Simulation summary

the reaction Si2H6* + Cl* → SiH3SiH2* + HCl* on Si-terminated MnP-type RhSi(011) (axes b < a < c) precovered with 8.8 Cl per nm², 1.58 nm² cell | harmonic transition-state theory on RPBE//rev-vdW-DF2 (remark: an adsorbed state may be short-lived; DFT didn't follow the whole path) | log10(k_rev/s⁻¹) at 300 °C, per site at unit coverages: 3.9
orthorhombic Si2Zr [Cmcm, No. 63], copper diffusion via vacancies, on Zr's site, paired with a Zr vacancy, axes c < a < b, rich limits from the pure elements or spontaneous vacancy formation, competing phases ignored | DFT-r2SCAN (remark: this method missed its lab check; diffusion in real samples may be far faster) | activation energy of diffusion with equilibrium vacancies, Zr-rich: 6.43 eV | activation energy of diffusion with equilibrium vacancies, Si-rich: 4.84 eV
Al(MeCp)(CH3)2 adsorbed on Al-terminated D023-ZrAl3(110) | optB88-vdW//rev-vdW-DF2 (remark: the same calculation in rev-vdW-DF2 missed its lab check on binding energies; some starts fell apart, so it may be short-lived) | harmonic ΔG_ads at 200 °C, 10 Pa: -0.03 eV | harmonic ΔG_ads at 300 °C, 10 Pa: 0.28 eV | harmonic ΔG_ads at 400 °C, 10 Pa: 0.59 eV
amorphous Ga-Zn oxide (Ga:Zn = 2:1), O atom (of a hydroxyl; neighbours Ga at 1.89 Å (which has 5 O), Zn at 1.95 Å (4 O); H at 0.968 Å; 0.97 Å from the defect) at interstitial H (charge +1; as a hydroxyl; nearest metals Zn at 2.4 Å, Ga at 2.4 Å, Ga at 2.6 Å, Zn at 2.6 Å and Ga at 2.8 Å), 1 eV broadening, energy scale calibrated to ZnO's measured peak | r2SCAN with a full core hole (remark: such values missed their lab check; a learned potential made the glass; includes a lasting rearrangement of the glass) | O K-edge absorption onset at a cross section of 0.25 Mb: 534.08 eV | E_centroid (O K-edge XAS, 528–548 eV): 539.58 eV | O K-edge XANES peak energy (peak 1 of 2): 537.1 eV | O K-edge absorption peak energy (2nd of 2 peaks): 542.9 eV